- Ni₂PdPt₂ (space group C2/m): HSE06 calculated band gap 0.00 eV
- CoVBr₆ (space group C2/m): r2SCAN+U+rVV10 shifted to the HSE06 gap zero-frequency electronic refractive index 2.42, ε_inf 5.85, real refractive index (589 nm) 1.86, long-wavelength Δn 0.318, double refraction for 589 nm light 1.840, direct absorption edge (α = 1 μm⁻¹) 1.64 eV
- TaRhSi (space group P2₁/m): r2SCAN ⟨ε2^inter⟩ (800–2500 nm) 27
- K₄Mg₃H₁₀ (space group I4/mmm): r2SCAN average Bader volume of K 20.2 Å³, average Bader volume of Mg 6.1 Å³, average Bader volume of H 13.7 Å³
- La2MnRh3As4 (space group P-4m2): r2SCAN modulus of rigidity (G) 41.9 GPa, E-modulus 113 GPa, Poisson ratio 0.35, volumetric mass density 8.23 g/cm3, bulk modulus 121 GPa, AU 0.20
- C18H20N8O2Pd (space group P-1): r2SCAN electronic band gap at the r2SCAN level without SOC 2.74 eV
- CuPtPSe₂ (space group Cmc2₁): r2SCAN minimum phosphorus–selenium bond distance d_min 2.31 Å, minimum copper–selenium bond distance d_min 2.34 Å, minimum platinum–phosphorus bond distance d_min 2.40 Å
- Sr₂CoSbO₆ (space group P2₁/c): r2SCAN+U magnetic moment per atom 0.00 μ_B/atom